We ran HSE06//r2SCAN+rVV10 on the removal of one surface atom as H2O(g) on HF-treated amorphous HfO$_{2}$ (bare before treatment, 7.5 HF/nm² adsorbed) (1.20 nm² supercell) (remark: not checked against measurements; a rebuilt layer, which a real surface needn't reach; an upper bound; one patch of a glass that a learned potential made) and found that its removal energy at the easiest site found, with any ligands taken from the surface is 1.07 eV. When the reaction SiOH* → OH* + Si* on Si-terminated Mo3Si(110) is calculated with harmonic transition-state theory on r2SCAN+rVV10//rev-vdW-DF2 (remark: the same calculation in rev-vdW-DF2 missed its lab check on barriers), the 200 °C forward rate constant, log10(k/s⁻¹) is 6.7, the 300 °C forward rate constant, log10(k/s⁻¹) is 7.7, the 400 °C forward rate constant, log10(k/s⁻¹) is 8.4 and the log10(k$_{rev}$/s⁻¹) at 300 °C, per site at unit coverages is 7.7.